First-principles data

Compound & Symmetry & System & Theory & Remark & Result \\
\hline
Ba3SrBi2S & Immm & - & SOGGA & - & volume 40.7 Å³ per atom \\
WMoRhAl5 & P4/mmm & Cd substituting for Al (next to 6 Al, 2 Mo, 2 Rh and 2 W), 1 in 20 & r2SCAN-L & doubtful: it includes the strain energy of another functional's geometry & substitution energy 1.62 eV \\
LaCr6S8 & R-3 & neutral B interstitial, 30-atom cell, from the pure elements & DFT (r2SCAN) & doubtful: it includes the strain energy of another functional's geometry & defect formation energy 2.99 eV \\
Sc2CrH6 & Fm-3m & neutral Va_H, 36-atom cell, from the pure elements & DFT (PBEsol) & - & defect formation energy 1.68 eV \\
K2MgZrSe3S & Pm & - & PET-MAD-S 1.6 (machine-learned potential) & - & volume 25.4 Å³ per atom \\
MgPb4Se5 & C2/m & - & hybrid DFT (HSE06) & - & lattice constant a 14.20 Å; lattice constant b 4.261 Å; lattice constant c 10.51 Å; density 7.502 g/cm³; mean distance to the nearest neighbour 2.901 Å; β of the conventional cell 119.7 ° \\
AgAuCl4 & C2/c & two-dimensional (2D) nanosheet, 1 layer & HSE06+D3 & - & mean distance to the nearest neighbour 2.351 Å; height between the outermost atoms 2.947 Å; lattice constant a 4.183 Å; lattice constant b 13.17 Å \\
Ta2MoCo9 & P-3m1 & (0001) facet, 18.6 Å film & DFT (PBEsol) & - & work function 5.09 eV \\
La18Ir3Co2Ni & P-1 & - & hybrid DFT (HSE06) & doubtful: it includes the strain energy of another functional's geometry & energy of mixing from La6IrCo and La6IrNi in the R-3 structure -0.975 meV/atom \\
TiPd7 & I4/mmm & (100) facet, 9.7 Å film & DFT (r2SCAN) & - & mean distance to the nearest neighbour 2.666 Å; distance between the film's outermost nuclei 7.921 Å; shortest distance between two atoms 2.552 Å \\
Sc2PdCu & P4/mmm & (110) facet, 6.9 Å film & r2SCAN+SOC & - & work function 3.48 eV \\
ordered Ta0.875Nb0.125 & I4/mmm & (100) facet, 11.6 Å film & DFT-LDA & - & computed band gap 0.00 eV \\
Y2PtSi3 & P6/mmm & - & DFT-LDA & - & density of states within about 0.4 eV of the Fermi level 0.339 states/eV per atom \\
KNaLi4Ag2I8 & Cm & - & DFT (PBEsol) & - & energy of formation -1.12 eV per atom \\
Sr2Ir3PtGa4 & P-4m2 & - & DFT (r2SCAN) & - & lattice constant a 4.302 Å; lattice constant c 10.31 Å \\
BaMo3Te3 & P63/m & (0001) surface, 6.8 Å film & DFT (r2SCAN) & - & work function 3.08 eV \\